Calculated properties

| formula | case | method | remark | Mo Bader charge (ground state) [e] | final-state Bader charge of Mo, including the core-hole charge [e] |
|---|---|---|---|---|---|
| bare Mo(110) | surface Mo atom (bonded to 10 Mo, and to W and Cl of the adsorbate; level with the adsorbate-free surface's top heavy atom) beside reacted WCl6 (split into Cl2W (on Mo) and 4 × Cl (on Mo)), coverage 0.89 per nm² | r2SCAN on r2SCAN+rVV10 geometries | other products may be lower | 0.11 | -0.35 |